With r2SCAN+rVV10 on rescaled rev-vdW-DF2 geometries, we obtain for interstitial O in the Nb(110) subsurface (most stable subsurface site within 2.15 Å of the surface, 1.6 O per nm²) (remark: the same calculation in rev-vdW-DF2 missed its lab check on pure metals) an absorption energy (O taken from gaseous H2O minus H2, negative if exothermic) of -1.37 eV and an energy relative to O on the surface of 1.34 eV.
With DFT-r2SCAN, we obtain for an O atom (bonded to 1 In, 1 Ga and 1 Zn; 2.49 Å from the defect) at interstitial H (charge -1; as H on metal; nearest metals Ga at 1.7 Å, Zn at 2.0 Å, Zn at 2.4 Å, Zn at 2.8 Å and Zn at 3.2 Å) in amorphous oxide with a metal composition of In:Ga:Zn = 2:1:3 (remark: not checked against measurements; a learned potential made the glass; usually not the lowest form at this charge; without the cell's charged background, about 0.2 eV higher per unit of positive charge; with the core hole its sign may differ) an initial-state O 1s binding-energy shift (relative to its element's mean in the defect-free film) of -0.09 eV and an initial-state O 1s binding-energy shift (relative to the same atom without the defect) of -0.28 eV.
With PBEsol on rescaled r2SCAN geometries, we obtain for B at a vacancy trap on the Ru sublattice of RuSi [Pm-3m, no. 221] (remark: not checked against measurements) a log10 of the vacancies per host atom needed to trap half of the B (100 °C) of -11.0, a log10 of the vacancies per host atom needed to trap half of the B (400 °C) of -6.7 and a log10 of the vacancies per host atom needed to trap half of the B (800 °C) of -4.7.
Calculations on the etch step (*N)2(*NH)SiF + CH2F2(g) → (*N)2SiF2 + *NH(CH2F) (CH2F2 breaking the Si-N back bond (to *NH)) on Si3N4(0001) (β phase) covered by NH2 at 6.0 per nm² and NH at 6.0 per nm² (A = 1.50 nm² per surface cell) with RPBE//r2SCAN+rVV10 (remark: r2SCAN+rVV10 missed its lab check on barriers) yield an activation barrier (from the adsorbed state) of 4.67 eV, a transition-state energy (relative to the separated reactants) of 4.70 eV and an overall barrier (largest rise from any state to a later one) of 4.70 eV.
Calculations on the ligand-exchange pathway from TaBr5 + Al(CH3)2Cl to TaBr4Cl + Al(CH3)2Br in the gas phase with collision-limit rate theory on r2SCAN-D4//ωB97X-D3(BJ) (remark: not checked against measurements; no saddle was found, and the real rate may be far lower) yield a log10 of an upper bound on the rate constant in cm³ molecule⁻¹ s⁻¹ (100 °C, high-pressure limit) of -9.7, a log10 of an upper bound on the rate constant in cm³ molecule⁻¹ s⁻¹ (200 °C, high-pressure limit) of -9.6, a log10 of an upper bound on the rate constant in cm³ molecule⁻¹ s⁻¹ (300 °C, high-pressure limit) of -9.6 and a log10 of an upper bound on the rate constant in cm³ molecule⁻¹ s⁻¹ (400 °C, high-pressure limit) of -9.6.
With RPBE on rescaled PBEsol geometries, we obtain for a freestanding (0001) thin film (t = 0.2 nm) of Co [P63/mmc, no. 194] (1 ML thick) (remark: not checked against measurements) an excess energy over the bulk crystal (0 K) of 1.391 eV/atom and an excess energy per nominal surface area (0 K) of 2.04 J/m².
With harmonic transition-state theory on RPBE//rev-vdW-DF2, we obtain for the reaction Al(CH3CH(CH2)CH3)3Cl* + Ti(CH3)Cl2* → Al(CH3CH(CH2)CH3)2Cl* + Ti(CH3CH(CH2)CH3)(CH3)Cl2* on Al-terminated γ-TiAl(110) a log10 of the backward rate constant in s⁻¹ (300 °C, per site at unit coverages) of 1.1.
With PBE0-D3(BJ)//ωB97X-D3(BJ), we obtain for the unimolecular decomposition of SiClBr(g) to SiCl(g) and Br(g) (remark: not checked against measurements) a bond dissociation energy at 0 K of 3.74 eV.
Calculations on an Al interstitial defect in t-ZrO2 with DFT-r2SCAN yield a distance from the Al atom to its nearest neighbour, O (charge +3) of 1.85 Å, a distance from the Al atom to its nearest neighbour, O (charge +2) of 1.83 Å and a distance from the Al atom to its nearest neighbour, O (charge +1) of 1.80 Å.
With r2SCAN on r2SCAN+rVV10 geometries, we obtain for Y_Hf–V_O pair at the 180° (010) DW in polar o-phase HfO2 (Pca2_1) (Pbca-like DW, reversed tetragonal mode, in-register polar layers, q = +1, pair at nonpolar parent positions (0, 0, 0) and (-0.25, -0.25, 0.25), O site (CN = 3), A_DW = 53 Å² per pair) (remark: not checked against measurements; uncorrected for its images' field, which can attract the wall; the defect changes its form as the wall passes) a size of its energy difference between the two domains of 0.000 eV.
Calculations on SiMe4 adsorbed on TiN(111), with a full layer of O in the places of the next N, and H on one O in three (adsorbed without dissociation, 1.08/nm²) with rev-vdW-DF2 (remark: not checked against measurements; an idealized termination) yield an adsorption energy (negative if bound) of -0.46 eV.
With r2SCAN + spin-orbit coupling + Boltzmann transport with a constant relaxation time, we obtain for YPdPb [P-62m, no. 189] (geometry optimized at the r²SCAN level) (remark: the same calculation in r2SCAN missed its lab check on Hall coefficients for a constant mean free path; so anisotropic that a polycrystal's value can lie far from the mean) an ordinary weak-field Hall coefficient at 295 K (negative if electron-like) (field along a) of -2.36 ×10⁻¹⁰ m³/C, an ordinary weak-field Hall coefficient at 295 K (negative if electron-like) (field along c) of 15.8 ×10⁻¹⁰ m³/C and an ordinary weak-field Hall coefficient at 295 K (negative if electron-like) (averaged over directions) of 3.69 ×10⁻¹⁰ m³/C.
With rev-vdW-DF2, we obtain for SiI4(a) → SiI3(a) + I(a) on the Si-terminated (111) face of TiSi2, Strukturbericht C54 (remark: the saddle is mainly another motion than the bond's breaking) a Si-I distance in the transition state (breaking bond) of 2.65 Å, a magnitude of the transition state's imaginary frequency (rigid slab) of 14 cm-1, a net Bader charge on the adsorbate in the transition state of -0.26 e and a zero-point correction to the forward barrier of -0.02 eV.
Calculations on substitutional Sn on the W site next to S vacancy in freestanding 2H-WS2 monolayer with DFT-HSE06 (remark: a charge is only barely stable) yield a highest stable charge of 1 e and a lowest stable charge of -2 e.
With CCSD(T)//ωB97X-D3(BJ), we obtain for gaseous TiF2Cl2 (name: dichlorodifluorotitanium) a vertical ionization energy of 12.27 eV.
With PBE0-D3(BJ)/SMD//B3LYP-D4, we obtain for the aqueous cleavage of the Ti-O bond of Ti(OH)3-OSi(OH)3 (a cluster model of a silicate of Ti) by OH⁻ (3 further explicit waters, etchant at 1 mol/L, hydrolysis) (remark: this method missed its lab check; includes the metal's uptake of water; the metal may hold too few waters; forms with a further bridge, which can be much lower, were left out) a Gibbs energy of the reactant complex relative to the separated reactants (25 °C) of -57.2 kJ/mol and a Gibbs energy of the product complex relative to the separated reactants (25 °C) of -35.3 kJ/mol.